First-principles data

vitreous WO<sub>3</sub>, reaction W-O + HF → W-F + H-O of one molecule with one W-O bond, at one 1.94 Å bond picked as typical, with the attacked W bonded to 6 O, and the leaving O to 2 W at an angle of 121° to the bond; transition-state theory on r2SCAN+rVV10 (remark: not checked against measurements; a learned potential made the glass; its cells are open ones, with large voids; the attacked bond doesn't fully break; no tunnelling or back reaction); log10 of the pre-exponential factor in s⁻¹ at 25 °C, including the zero-point contribution: 12.9; log10 of the pre-exponential factor in s⁻¹ at 400 °C, including the zero-point contribution: 12.1; log10 of the pre-exponential factor in s⁻¹ at 900 °C, including the zero-point contribution: 11.8
hydrogenated amorphous SiC with 42 atomic percent hydrogen (simulated as Si<sub>40</sub>C<sub>44</sub>H<sub>60</sub>), reaction Si-C + HCl → Si-Cl + H-C of one molecule with one Si-C bond, at one 1.95 Å bond picked as typical, with the attacked Si bonded to 1 H and 3 C, and the leaving C to 4 Si at angles of 108°, 109° and 110° to the bond; transition-state theory on r2SCAN+rVV10 (remark: not checked against measurements; the glass is a bond-switching model; the highest of 2 saddles; a higher saddle may lie on the way; no tunnelling or back reaction); log10 of the pre-exponential factor in s⁻¹ at 900 °C, including the zero-point contribution: 13.1
vitreous TiO<sub>2</sub>, reaction Ti-O + CH3OH → Ti-OCH3 + H-O of one molecule with one Ti-O bond, at one 1.95 Å bond picked as typical, with the attacked Ti bonded to 6 O, and the leaving O to 3 Ti at angles of 107° and 135° to the bond; transition-state theory on r2SCAN+rVV10 (remark: not checked against measurements; a learned potential made the glass; other bonds change too; includes the molecule's move from another atom, where it may react more easily; rough, as the saddle's unstable mode wasn't resolved; the attacked bond doesn't fully break; a higher saddle may lie on the way; no tunnelling or back reaction); log10 of the pre-exponential factor in s⁻¹ at 25 °C, including the zero-point contribution: 13.8; log10 of the pre-exponential factor in s⁻¹ at 400 °C, including the zero-point contribution: 13.2; log10 of the pre-exponential factor in s⁻¹ at 900 °C, including the zero-point contribution: 13.1
a-SiO<sub>2</sub> (1 OH per 6 Si, Si<sub>36</sub>O<sub>75</sub>H<sub>6</sub> supercell), reaction Si-OH + CH3OH → Si-OCH3 + H2O of one molecule with one Si-OH bond, at one 1.61 Å bond picked for a low transition state, with the attacked Si bonded to 4 O, and the leaving O to 1 H and 1 Si at an angle of 121° to the bond; transition-state theory on r2SCAN+rVV10 (remark: not checked against measurements; the glass is a bond-switching model; the highest of 2 saddles; no tunnelling or back reaction); log10 of the pre-exponential factor in s⁻¹ at 25 °C, including the zero-point contribution: 12.8; log₁₀ k (k in s⁻¹, from the reactant complex, 400 °C): 3.0; log10 of the pre-exponential factor in s⁻¹ at 400 °C, including the zero-point contribution: 11.9; log₁₀ k (k in s⁻¹, from the reactant complex, 900 °C): 6.5; log10 of the pre-exponential factor in s⁻¹ at 900 °C, including the zero-point contribution: 11.6
low-k organosilicate glass (SiCOH) with a 1:1 CH3:Si ratio (Si<sub>22</sub>C<sub>22</sub>O<sub>33</sub>H<sub>66</sub> supercell), reaction Si-CH3 + H2S → Si-SH + CH4 of one molecule with one Si-CH3 bond, at one 1.85 Å bond picked for a low transition state, with the attacked Si bonded to 2 O and 2 C, and the leaving C to 3 H and 1 Si at angles of 111°, 111° and 113° to the bond; transition-state theory on r2SCAN+rVV10 (remark: not checked against measurements; the glass is a bond-switching model; no tunnelling or back reaction); log10 of the pre-exponential factor in s⁻¹ at 900 °C, including the zero-point contribution: 12.0
SiOₓ (amorphous, x = 1.5, cell formula Si<sub>44</sub>O<sub>66</sub>), reaction Si-O + H2 → Si-H + H-O of one molecule with one Si-O bond, at one 1.62 Å bond picked as typical, with the attacked Si bonded to 3 O and 1 Si, and the leaving O to 2 Si at an angle of 148° to the bond; transition-state theory on r2SCAN+rVV10 (remark: not checked against measurements; the glass is a bond-switching model; no tunnelling or back reaction); log10 of the pre-exponential factor in s⁻¹ at 900 °C, including the zero-point contribution: 11.2
amorphous SiBCN with 8% H (modelled as Si28B24N54C8H10), reaction Si-N + HBr → Si-Br + H-N of one molecule with one Si-N bond, at one 1.67 Å bond picked as typical, with the attacked Si bonded to 3 N and 1 C, and the leaving N to 3 Si at angles of 124° and 140° to the bond; transition-state theory on r2SCAN+rVV10 (remark: not checked against measurements; the glass is a bond-switching model; other bonds change too; the attacked bond doesn't fully break; no tunnelling or back reaction); log10 of the pre-exponential factor in s⁻¹ at 25 °C, including the zero-point contribution: 13.8; log10 of the pre-exponential factor in s⁻¹ at 400 °C, including the zero-point contribution: 13.3; log10 of the pre-exponential factor in s⁻¹ at 900 °C, including the zero-point contribution: 13.2
vitreous ZnSnO<sub>3</sub>, reaction Zn-O + NH3 → Zn-NH2 + H-O of one molecule with one Zn-O bond, at one 2.1 Å bond picked as typical, with the attacked Zn bonded to 6 O, and the leaving O to 3 Zn and 1 Sn at angles of 89°, 107° and 148° to the bond; transition-state theory on r2SCAN+rVV10 (remark: not checked against measurements; a learned potential made the glass; other bonds change too; includes the molecule's move from another atom, where it may react more easily; no tunnelling or back reaction); log10 of the pre-exponential factor in s⁻¹ at 25 °C, including the zero-point contribution: 15.0; log10 of the pre-exponential factor in s⁻¹ at 400 °C, including the zero-point contribution: 13.8; log10 of the pre-exponential factor in s⁻¹ at 900 °C, including the zero-point contribution: 13.5
porous organosilicate glass (SiCOH) with two methyl groups to three Si (modelled as Si27C18O45H54), reaction Si-CH3 + CH3OH → Si-OCH3 + CH4 of one molecule with one Si-CH3 bond, at one 1.84 Å bond picked as typical, with the attacked Si bonded to 3 O and 1 C, and the leaving C to 3 H and 1 Si at angles of 109°, 111° and 112° to the bond; transition-state theory on r2SCAN+rVV10 (remark: not checked against measurements; the glass is a bond-switching model; no tunnelling or back reaction); log10 of the pre-exponential factor in s⁻¹ at 25 °C, including the zero-point contribution: 12.9; log₁₀ k (k in s⁻¹, from the reactant complex, 400 °C): -4.4; reaction rate per bond at 400 °C in equilibrium with a gas reservoir at 1 bar (log10 of the value in s⁻¹): -7.9; log10 of the pre-exponential factor in s⁻¹ at 400 °C, including the zero-point contribution: 11.8; log₁₀ k (k in s⁻¹, from the reactant complex, 900 °C): 2.2; reaction rate per bond at 900 °C in equilibrium with a gas reservoir at 1 bar (log10 of the value in s⁻¹): -2.5
vitreous CaMgSi<sub>2</sub>O<sub>6</sub>, reaction Ca-O + NH3 → Ca-NH2 + H-O of one molecule with one Ca-O bond, at one 2.36 Å bond picked as typical, with the attacked Ca bonded to 6 O, and the leaving O to 1 Si, 1 Mg and 1 Ca at angles of 104° and 129° to the bond; transition-state theory on r2SCAN+rVV10 (remark: not checked against measurements; a learned potential made the glass; other bonds change too; includes the molecule's move from another atom, where it may react more easily; the attacked bond doesn't fully break; no tunnelling or back reaction); log10 of the pre-exponential factor in s⁻¹ at 25 °C, including the zero-point contribution: 14.3; log10 of the pre-exponential factor in s⁻¹ at 400 °C, including the zero-point contribution: 13.5; log10 of the pre-exponential factor in s⁻¹ at 900 °C, including the zero-point contribution: 13.3
vitreous LaAlO<sub>3</sub>, reaction La-O + CH3OH → La-OCH3 + H-O of one molecule with one La-O bond, at one 2.33 Å bond picked as typical, with the attacked La bonded to 7 O, and the leaving O to 1 Al and 2 La at angles of 98° and 131° to the bond; transition-state theory on r2SCAN+rVV10 (remark: not checked against measurements; a learned potential made the glass; other bonds change too; the attacked bond doesn't fully break; a higher saddle may lie on the way; no tunnelling or back reaction); log10 of the pre-exponential factor in s⁻¹ at 25 °C, including the zero-point contribution: 13.6; log10 of the pre-exponential factor in s⁻¹ at 400 °C, including the zero-point contribution: 13.2; log10 of the pre-exponential factor in s⁻¹ at 900 °C, including the zero-point contribution: 13.1
Si<sub>28</sub>B<sub>6</sub>P<sub>4</sub>O<sub>75</sub> glass (a borophosphosilicate with Si, B and P in the atomic proportions 14:3:2), reaction Si-O + HCl → Si-Cl + H-O of one molecule with one Si-O bond, at one 1.61 Å bond picked as typical, with the attacked Si bonded to 4 O, and the leaving O to 2 Si at an angle of 150° to the bond; transition-state theory on r2SCAN+rVV10 (remark: not checked against measurements; the glass is a bond-switching model; no tunnelling or back reaction); log10 of the pre-exponential factor in s⁻¹ at 900 °C, including the zero-point contribution: 11.2